Calculated properties

LiAgCrO4 in I-4 by RS-DDH -> photon energy at which the absorption coefficient reaches 10 μm⁻¹ 4.101 eV, R at 589 nm 12.14 %, refractive index at 589 nm 2.070, absorption index k at 589 nm 0.000, refractive index at 193 nm 1.977, absorption index k at 193 nm 1.070
manganese(II) molybdate in P4/nbm by HSE06 hybrid DFT (remark: not the ground state) -> photon energy at which the absorption coefficient reaches 10 μm⁻¹ 3.006 eV, R at 589 nm 19.36 %, refractive index at 589 nm 2.571, absorption index k at 589 nm 0.000, refractive index at 193 nm 2.449, absorption index k at 193 nm 1.246; vs experiment: MnMoO4 (C2/m): refractive index = 2.11 (mean index, strongly birefringent)
Ta2VO6 in P42/mnm, +3% biaxial strain parallel to (001), zero out-of-plane strain by r2SCAN meta-GGA (remark: not the ground state) -> photon energy at which the absorption coefficient reaches 10 μm⁻¹ 1.456 eV, R at 589 nm 17.37 %, refractive index at 589 nm 2.096, absorption index k at 589 nm 0.749, refractive index at 193 nm 2.167, absorption index k at 193 nm 1.339
Ba2SH2 in I4/mmm by r2SCAN meta-GGA -> photon energy at which the absorption coefficient reaches 10 μm⁻¹ 3.588 eV, R at 589 nm 15.16 %, refractive index at 589 nm 2.275, absorption index k at 589 nm 0.000, refractive index at 193 nm 1.855, absorption index k at 193 nm 1.677